Cu2Mo2Te5 (P21/m) / r²SCAN+rVV10 / calculated density 7.60 g/cm3 / energy above the convex hull of competing phases 94 meV atom⁻¹ / atomisation energy per atom 3.78 eV/atom / total density of states (TDOS) at EF 0.34 per eV per atom